DFT results

formula; space group; functional; remark; mixing energy relative to KAuSe2 and KAuS2 in the P4/mbm structure [meV per atom]
K4Au4Se7S; Imm2; PBEsol+D3; doubtful: it includes the strain energy of another functional's geometry; 1.460